Relaxed structures from a DFT study of Sb on Si's site near the interface of Si4O5N2 on Si(001)

They can include metastable forms and reference structures, such as a clean host or a free molecule. Learned potentials proposed many of the starting structures, and made any amorphous part.

A periodic cell (H6N22O54SbSi153, charge -1), relaxed in HSE06:
236
Lattice="11.5491 0 0 0 11.5491 0 -0.5436 -0.5228 28.8671" pbc="T T T"
O 10.865 7.331 0.181
O 0.488 11.182 0.254
O 3.331 11.27 0.349
Si 10.405 11.24 0.518
O 5.164 6.05 0.62
Si 2.088 3.575 0.708
Si 4.585 7.559 0.689
Si 4.968 11.265 0.651
O 9.699 2.698 0.804
Si 5.087 3.308 0.797
Si 9.424 7.418 1.033
Si 8.415 3.71 1.122
Si 2.286 7.575 1.077
Si 1.882 11.298 1.142
Si 9.752 1.478 1.924
O 5.586 8.1 1.851
Si 9.558 9.514 2.003
Si 5.476 1.493 2.112
Si 5.472 5.235 2.054
Si 1.795 5.525 2.096
Si 1.867 1.789 2.257
Si 9.335 5.535 2.29
Si 5.569 9.683 2.316
Si 1.846 9.406 2.445
Si 7.617 1.926 3.057
Si 7.633 9.726 3.442
Si 11.446 1.765 3.523
Si 11.38 5.54 3.46
Si 3.66 5.563 3.545
Si 7.361 5.704 3.489
Si 3.724 1.694 3.644
Si 11.353 9.42 3.555
Si 3.727 9.559 3.779
Si 7.494 3.695 4.727
Si 7.59 0.088 4.769
Si 7.478 7.688 4.759
Si 3.71 3.668 4.926
Si 11.38 3.676 4.885
Si 3.714 7.509 4.915
Si 11.352 7.47 4.854
Si 11.392 11.381 4.869
Si 3.676 11.439 5.091
Si 9.449 -0.107 6.193
Si 1.755 3.677 6.249
Si 5.658 3.672 6.224
Si 9.402 3.699 6.168
Si 1.741 7.526 6.214
Si 9.399 7.543 6.166
Si 5.639 7.579 6.241
Si 5.708 11.428 6.226
Si 1.704 11.403 6.3
Si 9.42 5.626 7.548
Si 9.441 9.491 7.526
Si 1.73 1.773 7.626
Si 5.632 1.764 7.599
Si 9.454 1.789 7.574
Si 1.755 5.618 7.596
Si 5.652 5.624 7.566
Si 1.725 9.455 7.576
Si 5.615 9.505 7.584
Si 3.686 1.752 8.928
Si 7.539 1.757 8.948
Si 3.705 5.632 8.931
Si 11.355 5.633 8.931
Si 3.657 9.494 8.906
Si 7.541 9.489 8.927
Si 11.355 9.488 8.916
Si 11.363 1.78 8.961
Si 7.537 5.626 8.959
Si -0.176 -0.158 10.318
Si 3.656 -0.163 10.299
Si 7.525 -0.159 10.329
Si -0.174 3.696 10.295
Si 3.687 3.674 10.267
Si 7.524 3.677 10.278
Si -0.173 7.588 10.277
Si 3.665 7.592 10.272
Si 7.533 7.579 10.287
Si 9.437 3.643 11.616
Si 1.77 3.66 11.635
Si 5.601 3.68 11.628
Si 9.463 7.607 11.632
Si 5.587 7.656 11.618
Si 1.758 -0.166 11.694
Si 5.565 -0.161 11.667
Si 9.455 -0.153 11.687
Si 1.745 7.56 11.659
Si 9.48 5.613 12.836
Si 5.538 5.688 12.843
Si 5.562 1.758 13.015
Si 1.752 5.587 12.96
Si 1.74 1.76 13.06
Si 9.439 1.764 13.054
Si 1.796 9.463 13.081
Si 5.614 9.522 13.113
Si 9.444 9.495 13.076
Si 7.514 5.772 14.032
Si -0.218 5.436 14.243
Si 3.694 5.667 14.298
Si -0.192 1.714 14.436
Si 7.476 1.724 14.378
Si 3.672 1.813 14.427
Si -0.159 9.419 14.4
Si 3.707 9.456 14.521
Si 7.552 9.625 14.516
Si 7.324 3.86 15.277
Si -0.134 7.358 15.523
Si 7.524 7.541 15.577
Si 3.604 3.805 15.735
Si -0.199 -0.23 15.801
Si 3.725 -0.1 15.803
Si -0.277 3.616 15.828
Si 3.734 7.465 15.854
Si 7.607 -0.012 16.054
Si 9.053 3.856 16.747
Si 5.612 4.449 16.779
Si 9.474 7.067 16.765
Si 5.775 6.797 16.936
Si 1.688 6.859 16.899
Si 1.736 0.209 16.995
H 1.721 1.708 16.983
Si 1.693 4.365 17.047
Si 5.558 -0.035 17.306
N 9.273 5.42 17.419
Si 9.664 -0.039 17.468
O 8.278 2.752 17.766
O 1.395 7.806 18.211
O 5.339 10.122 18.207
O 6.02 3.954 18.326
N 5.62 1.352 18.418
N 9.742 7.631 18.397
O 9.452 10.225 18.434
O 10.218 1.096 18.546
O 1.959 3.72 18.541
O 6.272 6.981 18.494
Si 6.874 2.601 18.59
Si 9.671 6.014 18.951
Si 1.824 -0.042 19.322
Si 9.366 8.936 19.4
O 11.096 5.458 19.478
Si 4.408 9.951 19.549
N 3.534 -0.097 19.6
O 3.408 8.67 19.567
Si 1.802 8.366 19.66
Si 4.509 1.329 19.779
N 1.022 1.493 19.931
Si 7.115 7.081 19.878
Si 10.85 1.305 20.044
Si 1.893 3.049 20.018
N 7.78 8.682 20.002
N 1.165 9.985 19.968
O 7.368 2.327 20.095
N 8.457 5.949 20.128
N 3.454 2.531 20.558
O 1.332 7.113 20.668
O 10.366 9.018 20.723
O 7.534 -0.285 20.8
Si 0.414 5.718 20.829
O 5.396 9.722 20.805
O 10.631 -0.024 20.93
O 10.107 2.47 20.895
H 6.112 6.864 20.923
O 1.29 4.303 20.961
Si 6.999 9.76 21.061
Si -0.085 10.162 21.135
Si 7.008 1.197 21.22
N 5.332 1.163 21.324
Si 8.983 5.672 21.737
N 10.716 5.904 22.04
H 2.866 0.532 22.067
Si 3.848 1.618 22.061
O 8.603 4.171 22.193
Si 9.205 2.679 22.251
O 7.936 1.678 22.446
O 8.055 6.716 22.558
O 7.306 9.294 22.591
O 0.641 10.248 22.586
Si 7.203 7.851 23.323
O 5.614 7.485 23.369
O 3.936 2.046 23.628
O 10.1 2.456 23.556
Si 10.912 6.175 23.74
H 1.082 4.623 23.814
O 10.766 7.746 24.138
Si 1.03 10.843 24.072
O 2.499 -0.051 24.343
N 0.8 5.457 24.31
O 3.214 8.139 24.339
O -0.023 0.461 24.359
H 7.053 4.408 24.372
O 9.574 5.553 24.445
Si 4.691 7.569 24.697
Si 3.566 1.051 24.907
Si 10.55 1.624 24.866
N 7.8 7.796 24.925
N 0.872 9.5 25.103
N 7.071 4.997 25.191
Si 8.341 6.139 25.328
O 4.893 0.277 25.419
O 4.572 6.086 25.368
Si 10.893 8.805 25.366
O 9.765 9.95 25.417
Si 2.176 8.51 25.549
O 9.306 0.948 25.679
O -0.237 2.66 25.821
N 5.36 8.67 25.837
Si 1.263 5.556 25.975
O 3.015 1.971 26.111
Si 7.041 8.885 26.057
N 7.278 10.61 26.06
Si 5.683 5.197 26.173
O 1.759 7.086 26.182
Si 8.923 11.041 26.293
O 2.396 4.484 26.378
Si 5.911 -0.038 26.667
O 2.933 9.376 26.669
N 5.014 3.737 26.777
O 10.859 8.054 26.789
N 8.852 6.229 26.946
Si 3.324 3.319 26.999
N -0.081 5.361 27.003
Si 4.431 9.133 27.197
O 6.423 1.37 27.282
Sb 10.515 3.57 27.371
O 6.261 6.091 27.407
Si 10.437 6.633 27.441
O 7.433 8.417 27.566
Si 5.998 2.828 27.905
N 5.087 10.57 27.889
O 9.269 10.954 27.877
Si 7.593 6.831 27.963
O 4.355 7.929 28.256
O 7.353 3.568 28.429
O 0.369 2.853 28.493
H 1.209 7.282 28.59
N 3.057 3.017 28.701

A periodic cell (H6N22O54SbSi153, net moment 1 μB), relaxed in HSE06:
236
Lattice="11.5491 0 0 0 11.5491 0 -0.5436 -0.5228 28.8671" pbc="T T T"
O 10.861 7.309 0.176
O 0.444 11.235 0.307
O 3.325 11.292 0.361
Si 10.358 11.269 0.539
O 5.16 6.054 0.607
Si 4.966 11.268 0.643
Si 2.113 3.573 0.696
Si 4.579 7.563 0.671
O 9.656 2.714 0.832
Si 5.128 3.32 0.783
Si 8.528 3.883 0.963
Si 9.415 7.441 1.002
Si 2.28 7.581 1.056
Si 1.871 11.316 1.152
O 5.568 8.091 1.851
Si 9.698 1.508 1.981
Si 5.456 5.246 2.044
Si 9.558 9.515 2.012
Si 5.501 1.499 2.11
Si 1.807 5.527 2.076
Si 1.872 1.802 2.259
Si 9.331 5.593 2.323
Si 5.551 9.676 2.311
Si 1.841 9.406 2.43
Si 7.603 1.735 3.253
Si 7.619 9.664 3.433
Si 11.447 1.78 3.53
Si 11.406 5.531 3.455
Si 3.656 5.567 3.546
Si 7.34 5.655 3.493
Si 3.734 1.709 3.641
Si 11.356 9.414 3.554
Si 3.716 9.556 3.775
Si 7.502 3.655 4.749
Si 7.583 -0.043 4.845
Si 7.475 7.642 4.772
Si 3.712 3.673 4.929
Si 11.386 3.68 4.897
Si 3.71 7.51 4.915
Si 11.352 7.465 4.851
Si 11.396 11.381 4.862
Si 3.667 11.443 5.077
Si 5.653 3.666 6.234
Si 9.413 3.694 6.185
Si 1.74 7.518 6.215
Si 9.402 7.527 6.17
Si 5.631 7.565 6.245
Si 9.478 11.433 6.22
Si 1.761 3.678 6.258
Si 1.704 11.406 6.299
Si 5.671 11.418 6.255
Si 9.443 9.473 7.537
Si 1.73 1.772 7.629
Si 5.63 1.763 7.614
Si 9.457 1.786 7.589
Si 1.756 5.617 7.603
Si 5.653 5.617 7.577
Si 9.421 5.62 7.562
Si 1.724 9.453 7.571
Si 5.615 9.487 7.598
Si 3.683 1.748 8.937
Si 3.705 5.626 8.939
Si 11.359 5.626 8.94
Si 3.651 9.487 8.91
Si 7.542 9.483 8.937
Si 11.361 9.483 8.92
Si 7.54 1.751 8.959
Si 11.368 1.775 8.971
Si 7.537 5.622 8.969
Si -0.174 -0.164 10.323
Si 3.656 -0.169 10.303
Si 7.526 -0.164 10.336
Si -0.173 3.691 10.303
Si 3.686 3.67 10.274
Si 7.524 3.674 10.286
Si -0.172 7.583 10.283
Si 3.665 7.587 10.278
Si 7.533 7.574 10.297
Si 9.438 3.64 11.621
Si 1.771 3.655 11.642
Si 5.601 3.676 11.633
Si 9.466 7.605 11.637
Si 5.587 7.654 11.624
Si 1.759 -0.171 11.699
Si 5.565 -0.166 11.671
Si 9.457 -0.157 11.692
Si 1.746 7.556 11.664
Si 9.481 5.61 12.84
Si 5.537 5.685 12.846
Si 5.563 1.754 13.018
Si 1.752 5.583 12.964
Si 1.742 1.756 13.064
Si 9.44 1.76 13.058
Si 1.798 9.46 13.085
Si 5.615 9.519 13.118
Si 9.446 9.493 13.081
Si 7.514 5.771 14.033
Si -0.218 5.433 14.245
Si 3.694 5.665 14.3
Si -0.191 1.712 14.438
Si 7.477 1.721 14.38
Si 3.673 1.81 14.43
Si -0.157 9.418 14.403
Si 3.708 9.455 14.524
Si 7.553 9.625 14.519
Si 7.324 3.858 15.276
Si -0.133 7.356 15.522
Si 7.524 7.539 15.577
Si 3.604 3.803 15.736
Si -0.196 -0.23 15.802
Si 3.728 -0.101 15.805
Si -0.276 3.614 15.829
Si 3.734 7.463 15.854
Si 7.609 -0.012 16.056
Si 9.053 3.854 16.746
Si 5.613 4.448 16.779
Si 9.475 7.065 16.762
Si 5.775 6.796 16.935
Si 1.689 6.858 16.898
Si 1.739 0.21 16.995
H 1.723 1.71 16.976
Si 1.694 4.364 17.047
Si 5.561 -0.034 17.308
N 9.274 5.419 17.415
Si 9.668 -0.037 17.47
O 8.28 2.749 17.763
O 1.396 7.807 18.207
O 5.343 10.122 18.205
O 6.023 3.955 18.323
N 5.624 1.353 18.417
N 9.743 7.631 18.392
O 9.456 10.225 18.431
O 10.219 1.097 18.547
O 1.958 3.721 18.54
O 6.27 6.982 18.492
Si 6.876 2.602 18.59
Si 9.672 6.014 18.947
Si 1.827 -0.04 19.322
Si 9.368 8.935 19.395
O 11.096 5.457 19.475
Si 4.41 9.952 19.547
N 3.537 -0.096 19.598
O 3.412 8.67 19.564
Si 1.806 8.367 19.656
Si 4.511 1.33 19.777
N 1.025 1.494 19.931
Si 7.115 7.084 19.874
Si 10.853 1.304 20.046
Si 1.894 3.05 20.017
N 7.782 8.685 19.996
N 1.167 9.986 19.963
O 7.369 2.334 20.095
N 8.458 5.953 20.125
N 3.455 2.533 20.555
O 1.335 7.115 20.664
O 10.368 9.015 20.718
O 7.538 -0.279 20.792
Si 0.418 5.721 20.822
O 5.399 9.725 20.803
O 10.636 -0.024 20.933
O 10.111 2.469 20.899
H 6.116 6.869 20.923
O 1.291 4.305 20.961
Si 7.003 9.766 21.051
Si -0.083 10.158 21.127
Si 7.009 1.201 21.217
N 5.333 1.165 21.323
Si 8.986 5.675 21.73
N 10.719 5.912 22.037
H 2.868 0.536 22.068
Si 3.85 1.622 22.055
Si 9.202 2.682 22.247
O 8.606 4.176 22.191
O 7.935 1.68 22.446
O 8.061 6.715 22.563
O 7.315 9.302 22.583
O 0.646 10.232 22.581
Si 7.208 7.859 23.308
O 5.617 7.497 23.359
O 3.934 2.052 23.625
O 10.088 2.469 23.563
Si 10.918 6.185 23.732
H 1.138 4.676 23.774
O 10.761 7.752 24.15
Si 1.027 10.841 24.058
O 2.491 -0.045 24.341
O -0.038 0.452 24.335
H 7.051 4.428 24.347
N 0.813 5.475 24.301
O 3.214 8.158 24.333
O 9.589 5.553 24.448
Si 4.692 7.586 24.681
Si 3.56 1.055 24.895
Si 10.556 1.623 24.852
N 7.803 7.805 24.915
N 0.871 9.508 25.108
N 7.073 5.008 25.173
Si 8.346 6.148 25.308
O 4.886 0.282 25.416
O 4.568 6.101 25.354
Si 10.895 8.811 25.374
O 9.766 9.956 25.45
Si 2.179 8.524 25.546
O 9.322 0.962 25.697
O -0.202 2.651 25.8
N 5.364 8.682 25.827
Si 1.279 5.571 25.96
Si 7.046 8.898 26.038
O 3.015 1.974 26.107
Si 5.683 5.212 26.147
N 7.279 10.623 26.053
O 1.774 7.098 26.187
Si 8.921 11.057 26.302
O 2.4 4.493 26.386
Si 5.909 -0.033 26.654
O 2.935 9.387 26.671
N 5.016 3.746 26.753
O 10.868 8.059 26.801
N 8.852 6.234 26.933
Si 3.329 3.321 26.985
N -0.069 5.369 26.987
Si 4.435 9.143 27.186
O 6.431 1.376 27.27
Sb 10.56 3.572 27.331
O 6.257 6.098 27.394
Si 10.438 6.632 27.429
O 7.435 8.431 27.553
Si 6.008 2.84 27.856
Si 7.589 6.845 27.932
N 5.088 10.581 27.887
O 9.235 10.988 27.9
O 7.39 3.604 28.315
O 4.366 7.943 28.252
O 0.394 2.852 28.482
H 1.195 7.283 28.573
N 3.089 3.009 28.697

A periodic cell (H6N22O54Si154), relaxed in r2SCAN:
236
Lattice="11.5491 0 0 0 11.5491 0 -0.5436 -0.5228 28.8671" pbc="T T T"
Si 9.581 4.071 0.045
O 10.874 7.373 0.142
Si 1.972 3.827 0.281
O 0.419 11.114 0.314
O 3.277 11.226 0.381
O 5.177 6.051 0.546
Si 4.566 7.546 0.628
Si 10.331 11.191 0.553
Si 4.927 11.255 0.646
O 9.739 2.57 0.657
Si 5.106 3.358 0.691
O 1.509 2.457 1.012
Si 9.432 7.409 1.006
Si 2.273 7.522 1.02
Si 1.831 11.114 1.193
O 5.553 8.076 1.81
Si 9.632 1.497 1.9
Si 5.433 1.528 2.042
Si 5.456 5.232 1.986
Si 1.796 5.484 2.017
Si 9.533 9.464 2.026
Si 9.422 5.401 2.063
Si 5.541 9.653 2.298
Si 1.698 1.528 2.363
Si 1.825 9.252 2.462
Si 7.553 1.678 3.214
Si 7.431 5.519 3.313
Si 11.384 5.483 3.377
Si 7.602 9.599 3.426
Si 3.658 5.541 3.483
Si 3.671 1.728 3.585
Si 11.295 1.703 3.583
Si 11.329 9.354 3.565
Si 3.711 9.52 3.769
Si 7.499 3.603 4.698
Si 7.509 7.518 4.67
Si 11.339 7.391 4.826
Si 7.554 11.456 4.816
Si 3.689 3.669 4.899
Si 11.364 3.658 4.867
Si 3.707 7.466 4.89
Si 11.335 11.31 4.893
Si 3.632 11.439 5.027
Si 9.39 7.466 6.143
Si 5.643 3.64 6.192
Si 1.74 3.658 6.235
Si 9.399 3.665 6.162
Si 1.733 7.476 6.19
Si 5.657 7.487 6.178
Si 5.637 11.394 6.222
Si 9.425 11.382 6.235
Si 1.682 11.384 6.281
Si 1.715 9.42 7.546
Si 5.615 9.433 7.537
Si 9.412 9.416 7.529
Si 5.621 1.741 7.587
Si 1.72 1.752 7.613
Si 9.444 1.759 7.577
Si 1.745 5.588 7.595
Si 5.648 5.577 7.561
Si 9.401 5.581 7.558
Si 3.677 1.73 8.922
Si 7.526 1.734 8.95
Si 3.699 5.6 8.929
Si 11.347 5.601 8.934
Si 3.654 9.45 8.876
Si 7.516 9.448 8.927
Si 11.349 9.455 8.901
Si 11.36 1.755 8.96
Si 7.523 5.594 8.971
Si -0.179 -0.187 10.311
Si 7.517 -0.187 10.325
Si 3.683 3.649 10.274
Si -0.179 3.67 10.303
Si 7.515 3.65 10.294
Si -0.179 7.563 10.278
Si 3.662 7.566 10.27
Si 7.517 7.551 10.301
Si 3.66 11.352 10.279
Si 1.768 3.642 11.645
Si 9.435 3.626 11.63
Si 5.593 3.664 11.647
Si 5.576 7.639 11.633
Si 9.459 7.593 11.638
Si 1.762 -0.188 11.687
Si 5.56 -0.177 11.67
Si 9.453 -0.171 11.686
Si 1.742 7.546 11.665
Si 9.479 5.601 12.851
Si 5.532 5.676 12.866
Si 5.56 1.74 13.033
Si 1.754 5.574 12.971
Si 1.746 1.74 13.066
Si 9.443 1.745 13.066
Si 1.798 9.455 13.093
Si 5.613 9.513 13.126
Si 9.448 9.485 13.087
Si 7.514 5.769 14.051
Si -0.215 5.44 14.259
Si 3.689 5.663 14.325
Si 7.481 1.717 14.396
Si -0.157 9.428 14.422
Si -0.182 1.707 14.451
Si 3.67 1.805 14.452
Si 3.71 9.458 14.542
Si 7.558 9.625 14.529
Si 7.329 3.855 15.296
Si -0.125 7.366 15.541
Si 7.529 7.546 15.597
Si -0.184 -0.221 15.84
Si 3.736 -0.102 15.838
Si -0.261 3.618 15.843
Si 3.611 3.803 15.768
Si 3.731 7.471 15.882
Si 7.633 -0.013 16.079
Si 9.071 3.866 16.753
Si 5.627 4.447 16.814
Si 9.486 7.088 16.786
Si 1.684 6.888 16.945
Si 5.779 6.802 16.956
Si 1.752 0.183 17.053
H 1.742 1.682 17.061
Si 1.7 4.378 17.08
Si 5.591 -0.034 17.325
N 9.28 5.433 17.424
Si 9.691 -0.004 17.523
O 8.312 2.765 17.783
O 1.378 7.866 18.241
O 5.367 10.122 18.227
N 5.67 1.356 18.441
O 6.054 3.965 18.363
N 9.768 7.639 18.427
O 6.277 6.994 18.514
O 9.505 10.249 18.485
O 10.229 1.157 18.596
Si 6.919 2.612 18.623
O 1.965 3.716 18.568
Si 9.687 6.012 18.961
Si 1.846 -0.037 19.391
Si 9.396 8.945 19.435
O 11.12 5.443 19.468
N 3.567 -0.084 19.63
O 3.42 8.684 19.59
Si 4.433 9.957 19.572
Si 1.809 8.39 19.704
Si 4.554 1.339 19.796
Si 7.128 7.087 19.894
N 1.044 1.499 19.995
N 7.801 8.688 20.018
Si 10.865 1.343 20.103
O 7.439 2.348 20.126
Si 1.921 3.052 20.051
N 8.466 5.935 20.136
N 1.189 10.004 20.082
N 3.493 2.546 20.571
O 1.352 7.112 20.686
O 7.58 -0.265 20.806
Si 0.434 5.717 20.823
O 10.379 9.023 20.78
O 5.425 9.737 20.829
O 10.582 -0.01 20.925
H 6.131 6.87 20.943
O 10.195 2.501 21.038
O 1.318 4.312 20.991
Si 7.033 9.783 21.071
Si -0.109 10.204 21.2
N 5.393 1.192 21.343
Si 7.077 1.219 21.254
Si 8.994 5.673 21.746
N 10.728 5.914 22.022
H 2.932 0.543 22.092
Si 3.903 1.639 22.069
O 8.624 4.187 22.27
Si 9.266 2.708 22.384
O 8.01 1.673 22.499
O 8.082 6.736 22.568
O 7.353 9.33 22.606
O 0.523 10.429 22.687
Si 7.232 7.881 23.322
O 5.634 7.534 23.353
O 3.983 2.081 23.633
H 1.226 4.812 23.723
Si 10.939 6.254 23.698
O 10.106 2.559 23.761
O 10.777 7.843 24.034
Si 0.987 10.966 24.171
O 2.507 -0.017 24.346
H 7.085 4.465 24.274
N 0.835 5.558 24.283
O 3.204 8.185 24.322
O 9.645 5.625 24.465
O 0.049 0.641 24.649
Si 4.686 7.606 24.663
Si 3.584 1.076 24.888
N 7.826 7.822 24.93
Si 10.516 1.746 25.108
N 7.095 5.042 25.103
N 0.852 9.564 25.134
O 4.572 6.107 25.313
Si 8.37 6.158 25.308
Si 10.874 8.842 25.317
O 4.896 0.302 25.435
O 9.764 10.008 25.408
Si 2.171 8.581 25.535
O 9.251 0.992 25.794
N 5.359 8.686 25.822
Si 1.303 5.634 25.938
Si 7.041 8.894 26.05
O 3.003 2.021 26.06
Si 5.714 5.226 26.087
N 7.265 10.615 26.063
O -0.428 2.76 26.223
O 1.776 7.158 26.203
O 2.443 4.545 26.293
Si 8.9 11.049 26.322
O 2.938 9.454 26.645
Si 5.911 -0.03 26.677
N 5.095 3.739 26.68
O 10.821 8.003 26.692
Si 3.401 3.377 26.884
N 8.836 6.195 26.946
N -0.035 5.359 26.995
Si 4.425 9.157 27.172
O 6.455 1.361 27.302
O 6.253 6.103 27.356
Si 10.421 6.606 27.404
Si -0.381 3.74 27.558
O 7.428 8.424 27.566
Si 6.128 2.875 27.826
Si 7.58 6.833 27.943
N 5.072 10.582 27.897
O 9.225 10.893 27.907
O 7.584 3.573 28.106
O 4.326 7.935 28.211
N 3.081 3.118 28.568
H 1.178 7.3 28.556
